Simulation summary

cubic AlSb(110)/cubic CaTe(100) stack
functional: r2SCAN+rVV10 with HSE06 band edges
valence-band offset (AlSb minus CaTe): 0.422 eV
conduction-band offset (AlSb minus CaTe): -0.0479 eV